Relaxed structures from a DFT study of the gas-phase abstraction Mo((CH3)3CN)2(N(CH3)2)2 + OH → Mo(CH3C(CH2)(CH3)N)((CH3)3CN)(N(CH3)2)2 + H2O

They can include metastable forms and fragments. Learned potentials proposed many of the starting structures.

The reactants' complex (12 C, 31 H, 1 Mo, 4 N and 1 O atoms, doublet), relaxed in ωB97X-D3(BJ):
49
pbc="F F F"
Mo 0.448 -0.665 -0.039
C 1.33 2.894 -1.956
H 2.396 2.702 -1.755
H 1.186 3.982 -2.051
H 1.068 2.422 -2.915
C 0.462 2.32 -0.825
C -1.023 2.583 -1.115
H -1.308 2.125 -2.075
H -1.647 2.137 -0.327
H -1.232 3.664 -1.165
C 0.87 2.945 0.516
H 0.256 2.531 1.328
H 1.925 2.72 0.735
H 0.739 4.039 0.497
N 0.672 0.89 -0.774
C -2.158 0.939 2.406
H -2.717 1.162 3.329
H -2.867 0.576 1.646
H -1.708 1.873 2.04
C -1.079 -0.12 2.671
C -0.022 0.417 3.649
H 0.748 -0.347 3.84
H 0.474 1.307 3.233
H -0.486 0.689 4.61
C -1.724 -1.391 3.247
H -2.184 -1.182 4.227
H -0.968 -2.18 3.376
H -2.507 -1.767 2.573
N -0.413 -0.449 1.435
C -2.08 -2.266 -0.471
H -1.843 -2.627 0.537
H -2.936 -1.564 -0.395
H -2.418 -3.136 -1.068
N -0.919 -1.65 -1.083
C -1.147 -1.358 -2.486
H -1.988 -0.649 -2.624
H -1.394 -2.279 -3.05
H -0.254 -0.907 -2.938
C 1.87 -2.997 -2.035
H 2.244 -3.242 -3.045
H 0.87 -3.425 -1.875
H 2.561 -3.446 -1.296
N 1.827 -1.584 -1.801
C 2.981 -0.847 -2.22
H 3.486 -1.29 -3.096
H 2.693 0.196 -2.414
H 3.687 -0.834 -1.368
O 2.116 -1.439 0.702
H 2.112 -1.472 1.663
